DFT results

According to rMS-RPBEl, MnCrAl (P4/nmm) has a cell volume per atom of 11.9 Å³/atom.
According to optB88-vdW, tetragonal ordered PbSn0.5Ge0.5P2 (I-4, #82) has a cell volume per atom of 26.9 Å³/atom.